DFT-LDA run on YIn2AlO6 (R3), on the lattice of ScIn2AlO6 (remark: doubtful) finished: hole effective mass (harmonic mean over directions) = 3.266 m0
GFN1-xTB (tight binding) run on trigonal C8Si7Ti (P3m1), under biaxial strain of -1.5% in the (0001) plane (remark: doubtful: the gap is so narrow that the bands may be inverted) finished: hole effective mass (harmonic mean over directions) = 1.298 m0
SCAN run on Ga8PAs7 (Cm), +3.6% shear strain between [001] and [010] finished: hole effective mass (harmonic mean over directions) = 0.085 m0
GGA-PBEsol run on orthorhombic ordered Sn0.5Ge0.5O2 (Pmn2_1), +1% strain applied along the [100] axis finished: hole effective mass (harmonic mean over directions) = 1.444 m0, strain-induced change in total energy = 0.973 meV per atom, uniaxial stress (tension positive) = 3.042 GPa
DFT-LDA run on orthorhombic BeF4Pb (Pnma), pressure: 2 GPa (remark: doubtful) finished: hole effective mass (harmonic mean over directions) = 4.632 m0
TPSS run on orthorhombic O6Pb2SnTi (Pmm2) finished: hole effective mass (harmonic mean over directions) = 0.601 m0
r2SCAN+rVV10 run on orthorhombic lead(II) sulfide (Cmcm) finished: hole effective mass (harmonic mean over directions) = 0.220 m0; vs measured: PbS (halite, Fm-3m): hole mass 0.1 m_e (density-of-states)
GGA-PBEsol run on monoclinic InN5Sc3Y (Cm) finished: hole effective mass (harmonic mean over directions) = 0.535 m0
GGA-PBEsol run on rhombohedral ordered AlP0.75As0.25 (R3m) finished: hole effective mass (harmonic mean over directions) = 0.327 m0
GGA-PBE run on monoclinic GeHfN8Si4 (Pm), under biaxial strain of +2.4% in the (001) plane finished: hole effective mass (harmonic mean over directions) = 1.207 m0
GGA-PBEsol run on orthorhombic Ba2NbO6Sc (Pmm2) (remark: doubtful) finished: hole effective mass (harmonic mean over directions) = 1.641 m0
r²SCAN run on InGaAl2N4 (P3m1) finished: hole effective mass (harmonic mean over directions) = 0.694 m0
r²SCAN run on trigonal BGaN3Sc (P3m1), same cell size and shape as GaAlBN3 (remark: doubtful) finished: hole effective mass (harmonic mean over directions) = 0.840 m0
GGA-PBE run on rhombohedral ordered Mg0.5Zn0.5Si0.5Ge0.5O3 (R3), under biaxial strain of -1.5% in the (0001) plane (remark: doubtful) finished: hole effective mass (harmonic mean over directions) = 2.966 m0
GGA-PBE run on alpha-zinc phosphide (P4_2/nmc), under biaxial strain of -1.6% in the (001) plane finished: hole effective mass (harmonic mean over directions) = 0.195 m0, strain-induced change in total energy = 3.408 meV per atom, average in-plane stress (tensile positive) = -1.726 GPa
PBEsol+D3(BJ) run on monoclinic silica (C2/c), -4.5% uniaxial deformation along [010], cell otherwise fixed (remark: doubtful) finished: hole effective mass (harmonic mean over directions) = 3.352 m0